Computed values

monoclinic In<sub>4</sub>Ga<sub>3</sub>AlN<sub>8</sub> (Pm, No. 6), +2% (001) biaxial strain by DFT (PBE) -> lattice constant a 8.167 Å, lattice constant b 3.437 Å, lattice constant c 7.971 Å, density 6.005 g/cm³, mean distance to the nearest neighbour 2.032 Å, shortest distance from Al to its first shell of neighbours 1.895 Å
orthorhombic BaPd<sub>2</sub>SbBi (Pmm2, No. 25), -1.2% (001) biaxial strain by DFT (PBE) -> lattice constant a 4.810 Å, lattice constant b 4.820 Å, lattice constant c 11.12 Å, density 8.771 g/cm³, mean distance to the nearest neighbour 2.924 Å, shortest distance from Pd to its first shell of neighbours 2.715 Å
monoclinic In<sub>5</sub>AlN<sub>4</sub>As<sub>2</sub> (Cm, No. 8) by PET-OMAD-S (machine-learned potential) -> elastic Debye temperature 323.7 K
tetragonal BaMoS<sub>4</sub> (I4<sub>1</sub>/a, No. 88) by TPSS -> hole mass (harmonic mean over directions) 1.271 m_e
monoclinic Ba<sub>2</sub>VCrO<sub>5</sub> (Cc, No. 9) by PBE+U -> net magnetic moment 0.00 μB/atom
PbFCl-type BaFCl by DFT (PBE) -> hole mass (harmonic mean over directions) 1.698 m_e
monoclinic B<sub>4</sub>PAsSb<sub>2</sub> (Cm, No. 8) by DFT (PBEsol) -> calculated band gap 0.57 eV
trigonal TiSn<sub>2</sub>S<sub>4</sub>Se<sub>2</sub> (P-3m1, No. 164) by DFT-LDA -> calculated band gap 0.16 eV
Ga4PN3 (P-43m), +2% biaxial strain in the (111) plane by GFN1-xTB (tight binding) -> energy relative to the unstrained cell 6.470 meV/atom, mean in-plane stress, positive in tension 3.326 GPa
rhombohedral Ti<sub>4</sub>C<sub>3</sub>N (R-3m, No. 166), -0.75% (0001) biaxial strain by DFT (PBEsol) -> density of states within about 0.2 eV of the Fermi level 0.211 states/eV per atom, energy relative to the unstrained cell 2.137 meV/atom, mean in-plane stress, positive in tension -4.718 GPa
tetragonal ZnSnO<sub>2</sub> (I4mm, No. 107) by SevenNet-l3i5+D3(BJ) (machine-learned potential) -> volume 16.4 Å³/atom
SrCaZr2O6 (Imm2), at 20 GPa by LAK -> calculated band gap 4.69 eV
tetragonal KMgYN<sub>2</sub> (P-4m2, No. 115), at p = 3 GPa by TPSS -> mean electron effective mass 0.33 m_e
monoclinic SnGeSiO<sub>6</sub> (P2, No. 3) by MACE-MPA-0 (machine-learned potential) (remark: without LO-TO splitting) -> highest zone-center phonon frequency 1029 cm-1
monoclinic Hf<sub>3</sub>S<sub>4</sub>Se<sub>2</sub> (Cm, No. 8), (010)-plane biaxial strain: +1%, cell clamped out of plane by PBE+D3(BJ) -> mean distance to the nearest neighbour 2.563 Å, shortest distance from S to its first shell of neighbours 2.532 Å, longest distance from S to its first shell of neighbours 2.553 Å
tetragonal Na<sub>6</sub>AsPSe<sub>8</sub> (P-4, No. 81), -1.5% (001) biaxial strain by MACE-MPA-0 (machine-learned potential) (remark: doubtful) -> energy relative to the unstrained cell 1.356 meV/atom, mean in-plane stress, positive in tension -0.558 GPa
Zr<sub>2</sub>SnC MAX phase by DFT (r2SCAN) -> volume 18.1 Å³/atom
monoclinic Sc<sub>2</sub>InGa<sub>3</sub>N<sub>6</sub> (Pm, No. 6), -1% (001) biaxial strain by PET-OMAD-S (machine-learned potential) -> energy relative to the unstrained cell 3.005 meV/atom, mean in-plane stress, positive in tension -4.669 GPa
tetragonal WRuO<sub>4</sub> (P-42<sub>1</sub>m, No. 113) by PET-MAD-S 1.6 (machine-learned potential) -> bulk modulus 239 GPa
monoclinic MnCr<sub>2</sub>S<sub>4</sub> (C2/m, No. 12), under uniaxial strain of -1.2% in the [010] direction by DFT (PBEsol) -> lattice constant a 12.44 Å, lattice constant b 3.370 Å, lattice constant c 5.933 Å, density 4.375 g/cm³, mean distance to the nearest neighbour 2.339 Å, shortest distance from Mn to its first shell of neighbours 2.410 Å
trigonal PbZnNCl (P3m1, No. 156) by HSE06@PBE -> calculated band gap 2.07 eV
trigonal Sn<sub>7</sub>Si<sub>5</sub> (P3m1, No. 156), -3% (0001) biaxial strain by GFN1-xTB (tight binding) -> energy relative to the unstrained cell 12.29 meV/atom, mean in-plane stress, positive in tension -2.202 GPa
Al3PAs2 (P3m1), +1.5% biaxial strain in the (11-20) plane, other dimensions held by DFT (PBE) -> mean distance to the nearest neighbour 2.452 Å, shortest distance from P to its first shell of neighbours 2.414 Å, longest distance from P to its first shell of neighbours 2.458 Å
PbO, nanosheet, uniaxially strained in-plane by +3%, normal to a shortest lattice vector by DFT (PBEsol) -> energy relative to the unstrained cell -0.207 meV/atom, uniaxial stress, positive in tension -0.051 N/m
HfGeSi2O8 (I-4m2) by DFT (PBE) -> mean electron effective mass 0.36 m_e
monoclinic MnSbSe<sub>2</sub>I (C2/m, No. 12), nonmagnetic calculation by DFT (PBE) -> energy relative to the ferromagnetic start 1413 meV per Mn atom
rhombohedral CoCu (R-3m, No. 166) by DFT (PBE) (remark: doubtful: it includes the strain energy of another functional's geometry) -> formation energy 0.16 eV/atom
zinc-blende GaAs (F-43m), -1.5% biaxial strain in the (001) plane by DFT (r2SCAN) -> lowest optical phonon at the zone centre (negative if imaginary) 265.7 cm⁻¹
tetragonal Rb<sub>2</sub>Mg<sub>2</sub>SbBi (P4mm, No. 99), under uniaxial strain of -2% in the [001] direction by HSE06@PBE -> calculated band gap 1.30 eV
tetragonal ordered Sc<sub>0.5</sub>In<sub>0.5</sub>N (P4/mmm, No. 123) by DFT (PBEsol) -> energy relative to the R-3m order 36.47 meV/atom
In3GaAs4 (Cm) by DFT (r2SCAN) -> formation energy -0.38 eV/atom
tetragonal SrWO<sub>4</sub> (I4<sub>1</sub>/amd, No. 141) by DFT (r2SCAN) -> elastic constant C33 149.1 GPa, elastic constant C44 22.58 GPa, Poisson's ratio (Hill average) 0.348, longitudinal speed of sound in a polycrystal 4.250 km/s, transverse speed of sound in a polycrystal 2.054 km/s, elastic Debye temperature 267.8 K